First-principles data

am-InGaZnO4, O atom (bonded to 1 In, 1 Ga and 1 Zn at 1.82 to 2.11 Å), no defects, quench #4
functional: LAK on r2SCAN geometries
remark: such values missed their lab check; a learned potential made the glass
¹⁷O C_Q: 5.27 MHz